Simulation summary

cubic TaBaO₃ [Pm-3m, No. 221] (on the lattice of BaPaO3) was studied in DFT (PBEsol), where its density of states within about 0.2 eV of the Fermi level equals 0.336 states/eV per atom.
trigonal AlGa₂As₃ [P3m1, No. 156] (+1.6% biaxial strain in the (0001) plane) was studied in DFT (PBEsol), where its strain normal to the (0001) plane equals -0.798 %.